Simulation summary

compound & system & functional & remark & result \\
\hline
fully oxygen-covered TiN(111), with the O adatoms extending the N sublattice and a third of them carrying H & Hf atom (in C11H24HfN3, which has no bond to the surface; bonded to 3 N and 5 C) of reacted HfCp(NMe2)3 (turned into C11H24HfN3 (with H from the slab, with no bond to the surface)), at a coverage of 0.62/nm² & r2SCAN+rVV10 & an idealized termination; other products may be lower & Hf-N bond length (min) 2.02 angstrom; longest Hf–N bond length 2.28 angstrom; Hf-C bond length (min) 2.47 angstrom; longest Hf–C bond length 2.50 angstrom; vertical offset Δz from the highest non-H atom of the pre-adsorption surface 3.6 angstrom \\
p(2×2) asymmetric-dimer reconstruction of clean Si(100) & Hf atom (bonded to 4 N, and to 2 Si of the surface) of intact adsorbed Hf(NEtMe)4, at a coverage of 0.42/nm² & r2SCAN+rVV10 & - & Hf-N bond length (min) 2.04 angstrom; longest Hf–N bond length 2.40 angstrom; d_min(Hf_ads–Si_surf) 2.98 angstrom; d_max(Hf–Si_surf) 3.17 angstrom; vertical offset Δz from the highest non-H atom of the pre-adsorption surface 2.0 angstrom \\